PBEsol+DMFT run on trigonal MnCo₄Pd (P3m1) finished: maximum PM-phase persistent d-shell moment = 1.795 Bohr magnetons, largest instantaneous d-shell magnetic moment = 2.680 Bohr magnetons, quasiparticle mass enhancement 1/Z = 2.343
HSE03+SOC run on tetragonal Hf₄Fe₃Zn (P4/mmm) finished: volume = 16 Å3/atom
SevenNet-0+D3(BJ) (machine-learned potential) run on Al3InP4S12Se4 (P1) finished: bulk elastic modulus = 26 GPa
r²SCAN run on rhombohedral zirconium germanate (R3̄m), at the lattice parameters of ZrTiO₄ finished: mean nearest-neighbour (NN) spacing = 2.083 Å, average of the 8 shortest interatomic distances from the Ge site = 2.099 Å
TASK run on tetragonal La₂Ir₄GaGe₃ (P4̄m2) finished: electronic density of states near the Fermi level (within about 0.2 eV) = 0.542 states/eV per atom
MACE-MPA-0 (machine-learned potential) run on orthorhombic Ta₄MoSi₃ (Cmmm), at a pressure of 2 GPa finished: volume = 15 Å3/atom
r²SCAN run on monoclinic Ba₅SnS₆ (C2/m), under biaxial strain of -1.5% in the (100) plane finished: volume = 31 Å3/atom
rVV10 run on monoclinic C₅RuSe₅ (C2/c), at a pressure of 2 GPa finished: calculated Eg^dir = 0.929 eV
HSE run on tetragonal CePtSi (I4₁md) finished: volume = 20 Å3/atom
r²SCAN run on hexagonal Ni₃In (P6₃/mmc), ferromagnetic finished: electronic density of states near the Fermi level (within about 0.2 eV) = 0.834 states/eV per atom, electron spin polarization in an energy window around EF = -60.77 %, max. atomic spin moment ms = 0.338 Bohr magnetons
SevenNet-0 (machine-learned potential) run on hexagonal RbHgCO₃F (P6̄m2) finished: bulk elastic modulus = 49 GPa
MS2 run on niobium disulfide, 2D sheet finished: workfunction = 5.4 eV